DFT results

4H-silicon carbide (space group P6_3mc), carbon-site scandium, 4H polytype, Sc on the hexagonal C site and relaxed off it, resembling an interstitial next to a vacancy, q = +3, 2 unpaired electrons, carrier scattering excluded, 1e20 defects/cm³, T = 300 K, relaxation-time approximation / PBEsol (partly with r2SCAN force constants) + T-matrix and Boltzmann transport (remark: the same calculation in r2SCAN missed its lab check on dopants that give free carriers; the defect's scattering is probably a little low; leaves out scattering by the defect's spin or reorientation; from a small supercell, whose images affect the defect strongly) / phonon frequency f_50 at 50% of the accumulated κ_ph 2.0 THz / phonon MFP Λ at κ_cum/κ_L = 50% 2100 nm